Sr2La4Sn3O2 (No. 139), (101)-oriented surface, slab thickness = 4.8 Å by vdW-DF-C09 (remark: doubtful: the gap is so narrow that the bands may be crossed or inverted) => calculated direct gap E_g,dir 0.150 eV
ScZr5Ru4 (P4/mmm) by SG4 => density of electronic states g(E) within roughly 0.2 eV on either side of the Fermi level 0.857 states/eV per atom
MgSn2 (R32), neutral Sn-on-Mg antisite, 24-atom cell, Sn-rich by GGA-PBEsol => energy of formation -0.16 eV
Ta2Fe3Co, slab cut parallel to the (10-10) plane, roughly 12 angstroms thick, using the ordered phase's crystallographic axes, outermost iron atoms replaced by manganese by GGA-PBEsol => ⟨d_NN⟩ 2.435 angstrom, thickness between the outermost atoms 11.14 angstrom, nearest-neighbour distance from a substitution site to the rest of the slab 2.409 angstrom
RhNiZn2 (No. 123), neutral Zn vacancy (V_Zn), simulation box of 32 atoms by GGA-PBEsol => density of electronic states g(E) within roughly 0.4 eV on either side of the Fermi level 0.674 states/eV per atom
Y2CoZn (Fm-3m), (110) surface, 9.6 Å film by HSE => work function Φ 3.24 eV
Ga3AlN2Sb2 (P1), neutral Sb-on-Ga antisite (site 6 of 6), 32-atom cell, from the pure elements by r²SCAN+SOC (remark: doubtful: it includes the strain energy of another functional's geometry) => energy of formation 2.07 eV
Sc4AgCu (No. 123), (110)-oriented surface, slab thickness = 9.1 Å by vdW-DF-cx => work function Φ 2.70 eV
Pt2PdAl (No. 127), Hg replacing Al (Hg_Al), 1 out of 8 by r²SCAN (remark: doubtful) => ΔE_sub 2.86 eV
SiS2, slab cut parallel to the (010) plane, approx. thickness 12 Å, Se instead of the outermost S by HISS => calculated direct gap E_g,dir 3.653 eV
Ti4Co7Ge6 (No. 229), vanadium replacing Ge, 1 out of 12 by r²SCAN+rVV10 => density of electronic states g(E) within roughly 0.4 eV on either side of the Fermi level 0.623 states/eV per atom
Ga5Al2PAs6 (No. 119), Te replacing As (Te_As) (site 2 of 3), 1 out of 12 by r²SCAN+D3(BJ) (remark: doubtful) => ΔE_sub 1.48 eV
ordered Ga0.75Al0.25P0.5Sb0.5 (No. 160), Ge replacing Ga (Ge_Ga) (site 1 of 3), 1 out of 12 by r²SCAN => ΔE_sub 1.36 eV
Sr2ZnO3 (No. 62), Cd replacing Zn (Cd_Zn), 1 out of 8 by HSE => a-axis lattice constant 7.309 angstrom, b-axis length 3.483 angstrom, unit-cell edge length c 13.96 angstrom, doped-site bond distance d_avg, averaged over the 4 nearest neighbours 2.180 angstrom, per-atom volume change ΔV/V_0 1.179 %
Ag2In (No. 62), (010)-oriented surface, slab thickness = 8.4 Å by rev-vdW-DF2 => work function Φ 4.38 eV
Sr2Nb2O7 (No. 12), (110)-oriented surface, slab thickness = 16.9 Å by r²SCAN => ionisation energy 6.45 eV
RhCu5 (No. 12), (010)-oriented surface, slab thickness = 3.6 Å by GGA-PBEsol => work function Φ 4.96 eV
melilite-type Sr2MnGe2OS6, Cl replacing O (Cl_O), 1 out of 4 by r²SCAN (remark: not the ground state) => ΔE_sub 3.62 eV
antiperovskite La3PbC, neutral Pb vacancy (V_Pb), simulation box of 40 atoms by DFT-LDA => density of electronic states g(E) within roughly 0.4 eV on either side of the Fermi level 0.664 states/eV per atom
Nb4NiInC2 (P-6m2), neutral In-on-Nb antisite (site 2 of 2), 32-atom cell by r²SCAN => average nearest-neighbor outward relaxation at the defect site 0.056 angstrom, max. displacement of host atoms 0.341 angstrom
delafossite YCuO2 (R-3m), Bi substituting for Cu, 1 in 13 by PBE0-1/3 (remark: doubtful) => calculated largest energy gap near the Fermi level 2.708 eV; vs experimental value: undoped YCuO2 (phase not stated): optical gap = 3.5 eV
NpPd2Si2 (No. 139), (100)-oriented surface, slab thickness = 4.0 Å by PBEsol+SOC (remark: not the ground state) => surface energy σ 1.76 J m-2
Pt7Ag2 (No. 162), (0001)-oriented surface, slab thickness = 6.9 Å by GGA-PBEsol => work function Φ 5.81 eV
Al2BAs3 (I-4m2), (100) surface, 5.6 Å film by HSE => calculated bandgap energy 0.00 eV
ordered ZnS0.625Te0.375 (No. 156), Hg replacing Zn (Hg_Zn) (site 6 of 8), 1 out of 32 by r²SCAN+SOC => ΔE_sub 1.33 eV
ZrFe6P4 (P-6m2), neutral Fe vacancy (12-fold site), 33-atom cell by SCAN => density of electronic states g(E) within roughly 0.4 eV on either side of the Fermi level 0.615 states/eV per atom
Mg2RuSn (No. 194), (0001)-oriented surface, slab thickness = 8.6 Å by GGA-PBEsol => surface energy σ 0.96 J m-2
MnV2ZrO6 (No. 146) by HISS (remark: doubtful) => calculated largest energy gap near the Fermi level 3.593 eV
Ru2NiCu (No. 10), neutral Ni on the Cu site (Ni_Cu), simulation box of 32 atoms by HSE => density of electronic states g(E) within roughly 0.4 eV on either side of the Fermi level 0.828 states/eV per atom
Hf2Mo2C3Si (No. 156), Fe replacing Mo (Fe_Mo) (site 3 of 4), x_Fe = 8.33% by r²SCAN => a-axis lattice constant 3.186 angstrom, unit-cell edge length c 22.81 angstrom, doped-site bond distance d_avg, averaged over the 3 nearest neighbours 1.899 angstrom, per-atom volume change ΔV/V_0 -0.894 %
Ti3Ni3GeSi2, slab cut parallel to the (10-10) plane, ~10 Å thick, indexed on the ordered crystal's axes by vdW-DF3-opt1 => density of electronic states g(E) within roughly 0.2 eV on either side of the Fermi level 0.759 states/eV per atom
Rb4Hg2O (No. 12), (110)-oriented surface, slab thickness = 4.1 Å by DFT-LDA (remark: doubtful: it includes the strain energy of another functional's geometry) => surface energy σ 0.28 J m-2